First-principles data

Compound, Theory, Remark, Thermochemical threshold energy at 0 K [eV]
formation of the CBr2I⁺/F⁻ ion pair in electron collisions with free CFBr2I molecules, r2SCAN-D4//ωB97X-D3(BJ), not checked against measurements, 8.62